Computed values

the gas-phase ion-pair formation e⁻ + WO(NH2)2 → WO(NH2)⁺ + NH2⁻ + e⁻; r2SCAN-D4//ωB97X-D3(BJ) (remark: not checked against measurements; a ground state's spin is unsure); thermochemical onset at 0 K: 11.49 eV
neutral Rb atom interacting with a neutral Sr atom in vacuum, lowest electronic state found, relative to the separated-atom limit; scalar-relativistic LDA (remark: not checked against measurements); energy relative to the separated atoms at R = 3.5 Å: 0.094 eV; energy relative to the separated atoms at R = 3.75 Å: -0.101 eV; energy relative to the separated atoms at R = 4 Å: -0.206 eV